When the gas-phase reaction Ni(CO)3(OH2) → Ni(CO)3 + H2O is calculated with PBE0-D3(BJ), the length of the Ni-O bond to the dissociating ligand before dissociation is 2.260 Å, the total Wiberg-Mayer bond order to the leaving ligand is 0.09, the inverse compliance constant of the breaking bond is 28 N/m, the q_Bader(leaving ligand) in the reactant is 0.05 e and the non-ZPE-corrected dissociation energy to fragments in their unrelaxed geometries is 40 kJ/mol.